Computed values

compound & symmetry & method & remark & energy of mixing from LaAl2 and LaPt2 in the Fd-3m structure [meV/atom] \\
\hline
La$_{2}$AlPt$_{3}$ & R$\bar{3}$m & PBE & doubtful: it includes the strain energy of another functional's geometry & -124.8 \\